Simulation summary

According to a mean-field microkinetic model on optB88-vdW//rev-vdW-DF2 (worse than guessing on published processes), thermal atomic layer deposition of Ir on Ir(100) from Ir(CH₂CHCH₂)(CO)₃ and O₂, with Ir(CH₂CHCH₂)(CO)₃ dosed first (doses: 10 Pa for 2 s then 100 Pa for 10 s, with 5 s purges) (remark: this model missed its lab check; the precursor already loosens a ligand as it lands; the model has no sink for the precursor's carbon, so any that stays limits growth; unlimited, CVD-like growth from an endless supply of gas, with solid C favoured) has a net Ir loading per cycle at T = 300 °C of 23 atoms/nm².
At the rev-vdW-DF2//r2SCAN+rVV10 level, the reaction CH3(g) + H* → CH4(g) (abstraction by a radical) at a surface Sn atom next to Ge on H-covered Ge(001)-2×1 (2.56 nm² cell) (remark: not checked against measurements) shows an E_rxn (separated products vs. separated reactants) of -2.06 eV, a reaction energy excluding product desorption (separated reactants to adsorbed products) of -2.18 eV and a product desorption energy of 0.12 eV.
According to r2SCAN meta-GGA, an O atom (bonded to 2 In and 2 Zn; 3.91 Å from the defect) at an O vacancy with one H 2.9 Å away (charge -1; as H on metal; the missing O was bonded to 2 In, 1 Ga and 1 Zn; the metals nearest to the vacant site are In at 1.4 Å, Ga at 1.7 Å, In at 2.5 Å, Zn at 2.5 Å and In at 3.6 Å) in amorphous InGaZnO_x (In/Ga/Zn molar ratio 3/1/1) (remark: such values missed their lab check; a learned potential made the glass; metals trap two of the electrons, and in HSE06 such forms are almost never as stable as charge +1) has a ¹⁷O quadrupole coupling constant (C_Q) of 1.25 MHz and an EFG tensor asymmetry of 0.71.
At the HSE06 on r2SCAN geometries level, a Ga atom (bonded to 5 O; to 4 O without the defect; 2.50 Å from the defect) at an O vacancy (charge +2; the missing O was bonded to 3 Ga; nearest metals Ga at 2.2 Å, Ga at 2.5 Å, Ga at 2.5 Å, Ga at 3.0 Å and Ga at 3.6 Å) in amorphous Ga2O3 (remark: such values missed their lab check; a learned potential made the glass) shows a C_Q(⁷¹Ga) of -26.1 MHz.
At the binary-encounter-Bethe (BEB) theory on G0W0 levels//ωB97X-D3(BJ) level, gaseous RuF(NH2) (name: amidofluororuthenium) (remark: not checked against measurements) shows a total electron-impact ionization cross section Q_ion(10 eV) of 0.137 Å², a total electron-impact ionization cross section Q_ion(12 eV) of 0.636 Å², a total electron-impact ionization cross section Q_ion(15 eV) of 1.79 Å², a total electron-impact ionization cross section Q_ion(20 eV) of 3.89 Å², a total electron-impact ionization cross section Q_ion(30 eV) of 6.74 Å² and a total electron-impact ionization cross section Q_ion(50 eV) of 9.18 Å².
At the PBEsol on rescaled r2SCAN geometries level, a substrate-free layer, 0.39 nm thick, parallel to the (111) plane of hafnium nitride (Fm3̄m) (3 atomic layers, Hf-terminated on both sides, T = 300 K, transport along [101̄]) (remark: not checked against measurements) shows a G_ball/W (ΔEF = -0.2 eV) of 8.50 G₀/nm, a G_ball/W (ΔEF = -0.1 eV) of 7.64 G₀/nm, a G_ball/W (ΔEF = +0.1 eV) of 6.51 G₀/nm and a G_ball/W (ΔEF = +0.2 eV) of 5.36 G₀/nm.
At the r2SCAN meta-GGA level, vacancy-mediated Re diffusion in nickel monoaluminide (Pm3̄m) (occupying the Al lattice site, associated with a missing Al atom) (remark: not checked against measurements; in the lowest pair an atom of Ni has filled the Al vacancy and left its own site empty) shows a solute–vacancy binding enthalpy at 0 K (positive when the pair is bound) of 0.30 eV.
At the harmonic transition-state theory on r2SCAN+rVV10//rev-vdW-DF2 level, the Al(CH₃)Cl–F bond-breaking step Al(CH₃)ClF* → Al(CH₃)Cl* + F* on Al-terminated D023-ZrAl₃(110) (remark: the same calculation in rev-vdW-DF2 missed its lab check on barriers) shows a log10 k_fwd (s⁻¹) at 200 °C of 7.0, a log10 k_fwd (s⁻¹) at 300 °C of 8.1, a log10 k_fwd (s⁻¹) at 400 °C of 8.8, a log10 of the reverse rate constant in s⁻¹ at 300 °C, per site at unit coverages of 10.3 and a log10 of the reaction probability per incident gas molecule at 300 °C of 0.0.
At the r2SCAN+rVV10//rev-vdW-DF2 level, the reaction Si₃H₈* → SiH₃SiHSiH₃* + H* on Ru/Si-terminated CsCl-type RuSi(110) precovered with 7.2 Cl per nm² (supercell area of 0.97 nm²) (remark: not checked against measurements; the surface itself rearranges; the layer rearranges into a higher form than its reference, and a lower one may exist; it may split as it lands; an adsorbate has partly split; an adsorbed state may be short-lived) shows a reaction energy for separately adsorbed reactants and products of 0.20 eV.
At the RPBE//r2SCAN+rVV10 level, the etch step (*N)3Si(NH2) + HF(g) + HF(g) → (*N)3SiF + HF(g) + NH3(g) (HF replacing NH2, with a second HF as the proton's relay) on amorphous Si₃N₄ surface terminated with 4.3 NH₂ and 4.3 NH per nm² (surface Si with pre-reaction bonds to N of 1.72, 1.75, 1.77 and 1.77 Å, of which the 1.72 Å one breaks, lateral cell area 1.16 nm²) (remark: r2SCAN+rVV10 missed its lab check on barriers; a higher saddle may lie on the way; its edge-sharing tetrahedra may be unusually reactive; one patch of a glass that a learned potential made; one site of one small amorphous model; the saddle covers only a later part of the step; the saddle covers only part of the step; the surface is metastable, as it has a lower form) shows an E(TS) − E(adsorbed products) of 1.57 eV.
At the RPBE//rev-vdW-DF2 level, the bond-breaking step CH₃OH* → CH₃O* + H* on oxygen-precovered ruthenium (0001), 5.9 O nm⁻² (supercell area of 1.02 nm²) (remark: any barrier to entering the layer is left out) shows a transition-state energy referenced to the vapour-phase reactant of 0.83 eV.
At the r2SCAN+rVV10 level, a bilayer of HfSSe (S-Hf-Se from the bottom) on HfSSe (Se-Hf-S from the bottom) in AcB AcB stacking (stacking listed bottom to top, anions in uppercase) (remark: not checked against measurements) shows a calculated Eg of 1.08 eV.
According to r2SCAN+rVV10, H₂O₂ on chlorine-terminated monoclinic HfO₂(1̄11) with terminal and bridging Cl densities of 2.3 and 6.9 per nm² (non-dissociative adsorption, θ = 0.76 nm⁻²) has a net atoms-in-molecules (Bader) charge on the adsorbate of -0.01 e and an adsorption-induced change in vacuum level, ΔE_vac of -0.36 eV.
According to HSE06-D3(BJ)//r2SCAN+rVV10 with a ωB97M-V cluster correction, the reaction Zn-O-H* + TiCl4 → Zn-O-TiCl3* + HCl (next cycle's ligand exchange; following O-H* + ZnMe2 → O-ZnMe* + CH4 and then O-ZnMe* + H2O → O-Zn(OH)* + CH4; the grafted Zn is bonded to one O and one OH of the surface) on OH-terminated α-cristobalite SiO₂(101) with 4.9 OH nm⁻² as single silanols (cell area 1.63 nm²) (remark: r2SCAN+rVV10 missed its lab check on barriers; other bonds change too) has a ΔE‡ from the start of the reaction path of 1.01 eV, a ΔETS (vs. separated reactants) of -0.71 eV, an E(TS) − E(adsorbed products) of 0.24 eV and an overall barrier for reaction and desorption, taken as the largest uphill energy difference from any earlier to any later state of 1.04 eV.
According to G0W0@ωB97X-D3(BJ)//ωB97X-D3(BJ), gaseous NiCl2(NMe3) (name: dichloro(trimethylamine)nickel) (remark: not checked against measurements) has a binding energy of occupied level 25, counted from the highest, with levels of like energy grouped of 15.2 eV, a binding energy of occupied level 26, counted from the highest, with levels of like energy grouped of 17.2 eV, a binding energy of occupied level 27, counted from the highest, with levels of like energy grouped of 17.7 eV, a binding energy of occupied level 28, counted from the highest, with levels of like energy grouped of 17.8 eV, a binding energy of occupied level 29, counted from the highest, with levels of like energy grouped of 21.1 eV and a binding energy of occupied level 30, counted from the highest, with levels of like energy grouped of 23.7 eV.
According to DD-PBE0 on HSE06 geometries, a B–Cl defect pair (B_{Si}–Cl_{C}) in 4H-silicon carbide (4H polytype, charge +1, spin 1/2, on the hexagonal site of C and the quasi-cubic site of Si, about C1 symmetry, nucleus: C with 4 Si at 1.88 to 1.90 Å, 4.4 Å from the atom with the most spin) has a carbon-13 contact hyperfine coupling of 23.7 MHz, an axial component b of the carbon-13 hyperfine tensor (A∥ = a + 2b) of 1.47 MHz and a net spin within the atom's Voronoi cell of 0.015 electrons.
According to r2SCAN+rVV10, the etch step (*Ge)(*Si)SiCl2 + Cl2(g) → (*Ge)SiCl3 + *SiCl (Cl2 breaking the Si-Si back bond; once the site has reacted with 1 Cl2) on Si₀.₅Ge₀.₅(100) 2×1 with a single Cl bonded to each dimer atom (1.22 nm² supercell) (remark: includes the strain of a crowded layer; one random arrangement of the alloy) has a zero-point energy contribution to the adsorption energy prior to reaction of 0.01 eV and a zero-point energy correction to the reaction energy, from separated reactants to product of 0.04 eV.
According to optB88-vdW//rev-vdW-DF2, the reaction Cu(hfac)(vtms)* → Cu(CF3C(O)CC(CF3)O)(vtms)* + H* on Al-terminated θ-CuAl2(001) precovered with 15.9 Al per nm² (1.83 nm² cell, hfac: hexafluoroacetylacetonate, vtms: vinyltrimethylsilane, SiC5H12) (remark: the same calculation in rev-vdW-DF2 missed its lab check on clean surfaces' barriers; the barrier may be far too high, as the path may not begin at the reactant's lowest pose) has a transition-state energy referenced to the vapour-phase reactant of -0.74 eV.
At the r2SCAN+rVV10 level, the band of the antisymmetric N-H stretch of weakly hydrogen-bonded NH2 bonded to Al (2 modes per cell) at the reacting site after the step N-H* + N-Hf(NH2)3* → (N)2Hf(NH2)2* + NH3 (earlier: HfCl4 binds at N-H and loses Cl as HCl, then NH3 replaces the grafted group's Cl with NH2, releasing HCl (three times)) on AlN(101̄0) passivated with one NH₂ group on every outermost Al and one H atom on every outermost N (0.9 nm² surface cell) (remark: not checked against measurements; the product may have lower forms) shows an infrared intensity per cell for polarization perpendicular to the surface of 0.0 km/mol.
According to B3LYP-D4/C-PCM, the first transition state in the aqueous oxidation of the Ge-Si bond of Ge(SiH3)2(OH)-SiH3 (a cluster model of SiGe) by H2O2 with HCl (3 further explicit waters, etchant at 1 mol/L, its parts already together, multistep oxidation; at this point: Si-O forms and H transfer) has a germanium–silicon separation along the bond to the leaving group of 2.401 Å and an imag. freq. (abs. value) of 46 cm^-1.
At the r2SCAN meta-GGA level, a Mo–N defect pair (Mo_{In}–N_{O}) in cubic indium oxide (charge +2, C1 symmetry, local vibrational mode: the highest of 4 found about its light atoms, mainly a stretch of Mo-N) (remark: its lab check passed, but had no case like this) shows a harmonic wavenumber shift Δν for ¹⁵N-for-¹⁴N substitution at the defect's nitrogen atom of -25.9 cm^-1.
According to r2SCAN molecular dynamics, one impact of a neutral 25 eV Ar atom on amorphous Al₂O₃ with fluorine, reconstructed (θ = 0° from the surface normal, impact parameter b = 0.41 Å (Al, depth 1.6 Å) and 1.94 Å (O, depth 0.8 Å), T_slab = 0 K, depth = 0 at the topmost host atom, negative above) (remark: one trajectory, not a mean; a learned potential made the glass) has a projectile depth in the 55.7 fs snapshot of 0.29 Å, a projectile depth in the 80.2 fs snapshot of -0.07 Å, a projectile depth in the 103.1 fs snapshot of -0.49 Å, a projectile depth in the 126.6 fs snapshot of -0.95 Å, a projectile depth in the 174.5 fs snapshot of -1.96 Å and a projectile depth in the 198.5 fs snapshot of -2.46 Å.
At the r2SCAN meta-GGA level, zinc blende ZnO with Li on 16.7% of the cation sites and Y on 16.7% of the cation sites (stress-free, one quasi-random Zn32Li8Y8O48 cell) (remark: not checked against measurements) shows an energy relative to the wurtzite phase of 40.2 meV per formula unit.
At the DFT-LDA level, a ZrSSe (Se-Zr-S from the bottom) on HfSe₂ bilayer sliding from AbC AcB to AbC BaC stacking (site order bottom to top, uppercase = anion, coherently strained layers) (remark: not checked against measurements; rough, as the gap is nearly or fully closed) shows a change in electrostatic potential difference across the slab (vacuum above minus vacuum below) of -223.5 mV, a reversible 2D polarisation P⊥ (half the absolute change in perpendicular dipole moment per unit area) of 0.989 pC/m, a sliding energy barrier from AbC BaC stacking of 13.07 meV per unit cell, an areal energy barrier to sliding, leaving the AbC BaC stacking configuration of 1.123 meV/Å², a sliding energy barrier from AbC AcB stacking of 13.03 meV per unit cell and a τ_max for interlayer sliding out of AbC BaC stacking of 270 MPa.
At the r2SCAN meta-GGA level, Se incorporated on the O sublattice (Se_{O}) in ordered PbZr₀.₅Ti₀.₅O₃ (R3m) (Wyckoff 9b, coordination shell 1 × Ti and 1 × Zr, mean distance 2.05 Å) shows a Bader charge on Se for defect charge state q = +6 of 1.40 e and a Bader charge on Se for defect charge state q = 0 of -0.99 e.
At the r2SCAN with half a core hole level, an O atom (neighbours Zn at 1.98 Å (which has 4 O), Zn at 1.98 Å (4 O), Zn at 2.09 Å (4 O), In at 2.10 Å (5 O); 2.54 Å from the defect) at an O vacancy (charge +2; the missing O was bonded to 1 In, 1 Ga and 2 Zn; nearest metals Zn at 2.1 Å, Zn at 2.3 Å, In at 2.4 Å, Ga at 2.4 Å and Zn at 3.3 Å) in amorphous InGaZnO_x (In/Ga/Zn molar ratio 2/1/3) (broadening width 1 eV, energies corrected to reproduce the experimental peak in ZnO) (remark: not checked against measurements; a learned potential made the glass) shows an O K-edge XANES peak height (absolute cross section, peak 1 of 3) of 1.18 Mb, an O K-edge XAS intensity at the top of peak 2 of 3 (as a cross section) of 0.95 Mb and an oxygen K-edge X-ray absorption cross section at peak 3 of 3 of 0.62 Mb.
According to r2SCAN with a full core hole, an O atom (neighbours Ga at 1.82 Å (which has 3 O), Ga at 1.89 Å (4 O), Zn at 1.93 Å (3 O); 2.92 Å from the defect) at an O vacancy (charge +2; the missing O was bonded to 2 Ga and 2 Zn; nearest metals Ga at 2.5 Å, Zn at 2.6 Å, Zn at 3.0 Å, Ga at 3.1 Å and Zn at 3.1 Å) in amorphous Ga-Zn oxide (Ga:Zn = 1:1) (1 eV broadening, energy scale calibrated to ZnO's measured peak) (remark: such values missed their lab check; a learned potential made the glass) has an O K-edge absorption threshold (taken at a cross-section of 0.25 Mb) of 532.64 eV, a centroid energy of the O K-edge absorption spectrum between 528 and 548 eV of 538.80 eV, an O K-edge NEXAFS peak position (1st of 2) of 533.9 eV and an energy of the 2nd of 2 peaks in the O K-edge XANES of 538.6 eV.
According to r2SCAN meta-GGA, an In atom (with a share of the trapped electrons; neighbours O at 2.12, 2.23, 2.28 and 2.43 Å; nearest metal Ga at 2.96 Å; 1.72 Å from the defect) at an O vacancy (charge 0; the missing O was bonded to 2 In and 1 Ga; nearest metals In at 1.7 Å, Ga at 1.9 Å, In at 2.4 Å, In at 3.4 Å and In at 3.4 Å) in amorphous In-Ga-O with In:Ga = 2:1 (remark: a learned potential made the glass; it may ionize in a larger cell) has a sphere-projected s population difference for the same atom (defective minus defect-free) of 0.16.
According to r2SCAN+rVV10, the etch step (*N)(*O)2Si(NH2) + HF(g) → (*N)(*O)SiF(NH2) + *OH (HF breaking the Si-O back bond, with a neighbouring group of the surface as the proton's relay) on amorphous Si2N2O with 1.7 NH2, 3.4 OH and 3.4 NH per nm² (at the Si that starts bonded to O at 1.63, O at 1.64, N at 1.71 and N at 1.72 Å, whose 1.63 Å bond breaks, 1.18 nm² cell) (remark: its edge-sharing tetrahedra may be unusually reactive; one patch of a glass that a learned potential made; one site of one small amorphous model; the surface is metastable, as it has a lower form) has a length of the new silicon–fluorine bond in the reaction product of 1.60 Å, a shorter newly formed O-H bond length in the product of 0.97 Å and a length of the new O-H bond in the product, longer of two of 0.97 Å.
According to rev-vdW-DF2, SiH₃Cl adsorbed on the Cl-precovered (8.5 nm⁻²), Co/Si-terminated CoSi(100) surface (supercell area of 1.17 nm²) (remark: the surface itself rearranges; an adsorbed state may be short-lived) has a length of the Si–H bond in the adsorbed state of 1.49 Å and a length of the Si–Cl bond in the adsorbed state of 2.08 Å.
At the optB88-vdW//rev-vdW-DF2 level, the reaction Ta(N(CH3)2)2* → Ta(N(CH3)2)* + N(CH3)2* on Al-terminated Al3Ta(110) precovered with 17.2 Al per nm² (supercell area of 1.4 nm²) (remark: the same calculation in rev-vdW-DF2 missed its lab check on clean surfaces' barriers; a lower path, on which other bonds change too, may exist) shows an intrinsic activation energy of the surface step, from the adsorbed reactant of 0.86 eV.
At the LAK on r2SCAN+rVV10 geometries level, 2H-MoTe2 (P63/mmc) with Ta on 4.17% of the Mo sites (5.4×10²⁰ cm⁻³) (bulk layered crystal, periodic array of neutral dopants, at the undoped r2SCAN+rVV10 lattice, no spin-orbit coupling) (remark: the same calculation in HSE06 missed its lab check) shows a Drude effective mass for an equal density of holes in the rigid bands of the undoped host of 1.18 m_0 and an unscreened plasma frequency ħω_p (rigid-band model of the undoped host, same hole density) of 0.794 eV.